DFT results

Within WC, PbAs2O6 [P-31m, No. 162] is found to have a calculated band gap of 2.16 eV. Within PBE, ScInN2 [R-3m] is found to have a calculated band gap of 1.85 eV. Within PBE, RuCoPdSi6 (ruthenium cobalt palladium silicide) [P3m1, No. 156] is found to have a calculated band gap of 0.00 eV. intermetallic IrCo3 [P-6m2, No. 187] (biaxially strained by +1% in the (0001) plane) was studied in LDA, where its calculated band gap equals 0.00 eV.